Computed values

Q: What does DFT-PBE give for CuGaS2 (P3m1) (-3% biaxial strain in the (0001) plane) (remark: doubtful)?
A: The strain energy Es is 15.97 meV per atom.

Task: estimate the CHGNet 0.3.0 (machine-learned potential) result for Ge9Si7 (Pm) (under biaxial strain of +1.2% in the (100) plane).
Answer: strain energy Es 1.054 meV per atom and average in-plane stress (tensile positive) 0.611 GPa

Task: estimate the WC result for hexagonal indium(III) nitride (under biaxial strain of -3.6% in the (11-20) plane).
Answer: strain energy Es 26.20 meV per atom and average in-plane stress (tensile positive) -7.100 GPa

Q: What does GFN1-xTB (tight binding) give for In3GaN4 (Cm) ((001) in-plane biaxial strain of +2.4%, no out-of-plane cell relaxation)?
A: The strain energy Es is 10.25 meV per atom and the average in-plane stress (tensile positive) is 4.003 GPa.

Q: What does DFT-r2SCAN give for rock-salt LaP (Fm-3m) (+1.2% biaxial strain in the (001) plane)?
A: The strain energy Es is 4.314 meV per atom and the average in-plane stress (tensile positive) is 2.095 GPa.

Task: estimate the DFT-PBEsol result for Au3PdCu4Sn4 (Amm2) (-1.5% uniaxial strain along [100]) (remark: doubtful).
Answer: strain energy Es 1.956 meV per atom

Task: estimate the MS2 result for SiGe (P-6m2) ((10-10) in-plane biaxial strain of -1.5%, no out-of-plane cell relaxation).
Answer: strain energy Es 6.898 meV per atom and average in-plane stress (tensile positive) -3.599 GPa

Task: estimate the PBE+D3(BJ) result for a nanosheet of Sn3MgO4 (in-plane εxx = εyy = +0.75%).
Answer: strain energy Es 0.861 meV per atom and mean in-plane 2D stress (positive = tensile) 0.597 N/m

Q: What does rVV10 give for PdSeS (P2_1/c) (-0.5% [001] uniaxial strain)?
A: The strain energy Es is 0.044 meV per atom and the uniaxial stress (tension positive) is -0.085 GPa.

Task: estimate the rigid-ion Morse (force field) result for Ruddlesden-Popper Sr2ZrO4 (under biaxial strain of +1.6% in the (001) plane).
Answer: strain energy Es 7.374 meV per atom and average in-plane stress (tensile positive) 4.478 GPa

Task: estimate the MACE-MPA-0 (machine-learned potential) result for Ti3MoAl8 (Imm2) (under biaxial strain of +3% in the (001) plane).
Answer: strain energy Es 14.67 meV per atom and average in-plane stress (tensile positive) 4.557 GPa

Q: What does MACE-MPA-0 (machine-learned potential) give for IrPtGe2 (Pmc2_1) ((010) in-plane biaxial strain of -3.6%, no out-of-plane cell relaxation)?
A: The strain energy Es is 61.06 meV per atom and the average in-plane stress (tensile positive) is -18.84 GPa.

Q: What does DFT-PBEsol give for Sn3SSeTe (I4mm) (under biaxial strain of +1% in the (100) plane)?
A: The strain energy Es is 1.046 meV per atom and the average in-plane stress (tensile positive) is 0.623 GPa.

Q: What does MACE-MPA-0 (machine-learned potential) give for WMo7Ir5Pt3 (Pm) (+1% [001] uniaxial strain)?
A: The strain energy Es is 1.699 meV per atom and the uniaxial stress (tension positive) is 3.603 GPa.

Q: What does PBE+D3(BJ) give for Ga2TeSe (P-6m2) (-2% uniaxial strain along [11-20])?
A: The strain energy Es is 2.809 meV per atom and the uniaxial stress (tension positive) is -1.577 GPa.

Q: What does DFT-PBE give for Al2PAs (R3m) (under biaxial strain of +2.25% in the (11-20) plane)?
A: The strain energy Es is 10.84 meV per atom and the average in-plane stress (tensile positive) is 3.394 GPa.

Q: What does DFT-PBE give for wurtzite cadmium selenide (P6_3mc) ((11-20) in-plane biaxial strain of +1.6%, no out-of-plane cell relaxation)?
A: The strain energy Es is 4.630 meV per atom and the average in-plane stress (tensile positive) is 1.502 GPa.

Task: estimate the MACE-MPA-0 (machine-learned potential) result for La5YO9 (P3m1) (under biaxial strain of -0.75% in the (11-20) plane).
Answer: strain energy Es 0.733 meV per atom and average in-plane stress (tensile positive) -0.968 GPa

Q: What does PBEsol+D3 give for PbSiGe6 (Amm2) (+1.6% [010] uniaxial strain)?
A: The strain energy Es is 1.855 meV per atom and the uniaxial stress (tension positive) is 1.470 GPa.

Q: What does DFT-PBE give for TaAl (P4/mmm) (+1% [001] uniaxial strain)?
A: The strain energy Es is 0.907 meV per atom and the uniaxial stress (tension positive) is 1.823 GPa.

Task: estimate the PET-OMAD-S (machine-learned potential) result for rhombohedral caesium germanium bromide (under biaxial strain of -1% in the (0001) plane).
Answer: strain energy Es 0.655 meV per atom and average in-plane stress (tensile positive) -0.325 GPa

Task: estimate the DFT-PBEsol result for HfO2 (Pca21) (-1.5% biaxial strain in the (001) plane).
Answer: strain energy Es 8.038 meV per atom and average in-plane stress (tensile positive) -7.702 GPa

Q: What does DFT-PBE give for La2YAl3O9 (P4/mmm) (under biaxial strain of +1.5% in the (001) plane)?
A: The strain energy Es is 5.409 meV per atom and the average in-plane stress (tensile positive) is 5.213 GPa.

Task: estimate the PET-OMat-S+D3(BJ) (machine-learned potential) result for Hf2IrAgSn2 (R3m) (+1.6% uniaxial strain along [1-100], other dimensions held).
Answer: strain energy Es 3.363 meV per atom and uniaxial stress (tension positive) 3.073 GPa